DFT results

With GFN1-xTB (tight binding), we obtain for Nb4S5Se3 (P3m1) (+3% biaxial strain in the (0001) plane) a density of states within about 0.4 eV of the Fermi energy of 1.052 states/eV per atom, an E_strained − E_unstrained of 10.51 meV/atom and an average in-plane normal stress (+ tensile, − compressive) of 2.955 GPa.

With DFT (LDA), we obtain for KLiO6Ta2 (C2) (remark: doubtful) a me* of 2.11 m_0.

Calculations on Al4SSeTe2 (P3m1) (at 2 GPa) with HSE06@PBE yield a calculated smallest direct gap of 1.910 eV.

With DFT-PBE, we obtain for a free-standing 2D crystal of Sb2SnTe4 (+3% biaxial strain in its plane) a me* of 0.10 m_0.

Calculations on BGaNP (P3m1) (at 1.5 GPa) with r2SCAN+rVV10 yield a density of states within about 0.2 eV of the Fermi energy of 0.136 states/eV per atom.

Calculations on Ga3ScAl2N6 (P31m) (+1% biaxial strain in the (0001) plane, other dimensions held) with DFT-PBEsol yield a me* of 0.23 m_0.

With DFT-PBE, we obtain for InAlP2 (P-4m2) (-1% biaxial strain in the (001) plane) a V/N of 23.2 Å3/atom.

Experimentally, unstrained HfS2 (CdI2 type, P-3m1) has a = 3.635 Å. Experimentally, unstrained HfS2 (hexagonal, P-3m1) has a density of 6.03 g/cm³ (theoretical density). With PBE+D3(BJ), we obtain for 1T-HfS2 (P-3m1) (+2% uniaxial strain along [1-100]) a cell parameter a of 3.657 Å, a unit-cell edge length c of 5.748 Å, a density ρ of 6.121 g/cc, a ⟨dNN⟩ of 2.542 Å, a shortest bond length from Hf to its first coordination sphere of 2.542 Å and a distance from Hf to its farthest first-shell neighbor of 2.559 Å.